bare TiN(100), reaction RuO4 → RuO3* + O* at a full inhibitor layer of pyrrole (bound by pyrrole → C4H4N* + ½ H2; 3.9 per nm²), less one molecule per cell,, 1.78 nm² cell
functional: r2SCAN+rVV10
remark: an unconfirmed saddle; the inhibitors move aside, over an unknown barrier
qB(reacting Ti, TS) from Bader charge analysis: 1.96 e
qB(reacting Ru, TS) from Bader charge analysis: 1.48 e
qB(reacting O, TS) from Bader charge analysis: -0.99 e